Within DFT-PBEsol, Hf3Co8Au (R3m) is found to have a total magnetic moment per atom of 0.46 Bohr magnetons per atom.
MnPdPtO6 (P-31c) (spins ferromagnetic) was studied in DFT-PBEsol, where its total magnetic moment per atom equals 0.33 Bohr magnetons per atom.
VCu3 (Pm-3m, cubic) (on the lattice of VIr3) was studied in hybrid DFT (HSE06), where its total magnetic moment per atom equals 0.97 Bohr magnetons per atom.
SmNiO3 (Pm-3m, cubic) (started as Pm-3m) was studied in SCAN, where its total magnetic moment per atom equals 1.20 Bohr magnetons per atom.
Within rMGGAC, La2CrCo3P4 (P-4m2, tetragonal) (remark: doubtful) is found to have a total magnetic moment per atom of 0.26 Bohr magnetons per atom.
Within MS2, Fe2Mo (P63/mmc, hexagonal) (+1.5% biaxial strain in the (11-20) plane, other dimensions held) is found to have a total magnetic moment per atom of 0.68 Bohr magnetons per atom.
Within DFT-PBEsol, MoPd2Ag (P4/mmm, tetragonal) (at 16 GPa) is found to have a total magnetic moment per atom of 0.67 Bohr magnetons per atom.
Within DFT (LDA), U2N3 (P-3m1, trigonal) is found to have a total magnetic moment per atom of 0.51 Bohr magnetons per atom.
MnCr6Al6 (Immm, orthorhombic) was studied in DFT (LDA) (remark: doubtful), where its total magnetic moment per atom equals 0.25 Bohr magnetons per atom.
Co2B (I4/mcm, tetragonal) (at 2.5 GPa) was studied in hybrid DFT (HSE06), where its total magnetic moment per atom equals 0.97 Bohr magnetons per atom. Measurements on Co2B (Al2Cu type, I4/mcm) at ambient pressure find a saturation moment per atom of 0.507 μB (bulk magnetic measurements).
MnPd5Si (P4/mmm) (+3.6% biaxial strain in the (001) plane) was studied in DFT (LDA), where its total magnetic moment per atom equals 0.57 Bohr magnetons per atom.
MnBiO4 (I41/amd, tetragonal) (spins parallel) was studied in DFT (r2SCAN), where its total magnetic moment per atom equals 0.33 Bohr magnetons per atom.
MoFe2Pt3 (P4/mmm, tetragonal) (-1.6% biaxial strain in the (001) plane) was studied in DFT-PBEsol, where its total magnetic moment per atom equals 1.06 Bohr magnetons per atom.
NdNiBi (F-43m) was studied in PBEsol+SOC, where its total magnetic moment per atom equals 1.00 Bohr magnetons per atom.
TiCo (Pm-3m, cubic) was studied in DFT (r2SCAN) (remark: doubtful), where its total magnetic moment per atom equals 0.44 Bohr magnetons per atom.
Within hybrid DFT (HSE06), HgCoC4N4Se4 (I-4) (+1.6% biaxial strain in the (001) plane, other dimensions held) is found to have a total magnetic moment per atom of 0.21 Bohr magnetons per atom.
WC-type VC was studied in HISS, where its total magnetic moment per atom equals 0.47 Bohr magnetons per atom.
B20 CrGe (P213) (at 3 GPa) was studied in hybrid DFT (HSE06), where its total magnetic moment per atom equals 1.00 Bohr magnetons per atom.
Within HSEsol, FeCoPtNi5 (Pmm2) is found to have a total magnetic moment per atom of 1.20 Bohr magnetons per atom.
MnFePdNi5 (Amm2, orthorhombic) was studied in DFT (LDA), where its total magnetic moment per atom equals 1.17 Bohr magnetons per atom.
Within DFT (LDA), Mn7CuO8 (P4/mmm, tetragonal) (remark: not the ground state) is found to have a total magnetic moment per atom of 2.09 Bohr magnetons per atom.
Within DFT-PBEsol, Hf2Ir2Co2InSn (P-4m2, tetragonal) (on the lattice of Hf2Ir2Co2ZnIn) is found to have a total magnetic moment per atom of 0.35 Bohr magnetons per atom.
Within HSE06+D3(BJ), VOF2 (Imm2, orthorhombic) (spins 90° spiral) is found to have a total magnetic moment per atom of 0.00 Bohr magnetons per atom.
Within MS1, ScMnSe3 (Pnma) is found to have a total magnetic moment per atom of 0.80 Bohr magnetons per atom.
Within BLYP, Na2Fe2OSe2 (I4/mmm, tetragonal) (spins up-up-down-down) is found to have a total magnetic moment per atom of 0.00 Bohr magnetons per atom.
Ni2CoGaO6 (R3, rhombohedral) (+2% biaxial strain in the (0001) plane) was studied in hybrid DFT (HSE06), where its total magnetic moment per atom equals 0.20 Bohr magnetons per atom.
Within DFT (r2SCAN), ZrV3O8 (Cm, monoclinic) is found to have a total magnetic moment per atom of 0.25 Bohr magnetons per atom.
Within DFT (LDA), cubic TlMnCl3 is found to have a total magnetic moment per atom of 0.00 Bohr magnetons per atom.
FeCo4Ni8 (C2/m, monoclinic) was studied in DFT (r2SCAN), where its total magnetic moment per atom equals 1.21 Bohr magnetons per atom.
Ta4TiCrFe2 (P4/mmm) (on the lattice of Ta4TiNbFe2) was studied in rMS-RPBEl, where its total magnetic moment per atom equals 0.11 Bohr magnetons per atom.
Within r2SCAN+SOC, Co2CuAl (P4/mmm, tetragonal) (on the lattice of Ru2CuAl) is found to have a total magnetic moment per atom of 0.68 Bohr magnetons per atom.
Within DFT-PBEsol, Zr2VAl3 (R-3m, rhombohedral) (spins ferromagnetic) is found to have a total magnetic moment per atom of 0.00 Bohr magnetons per atom.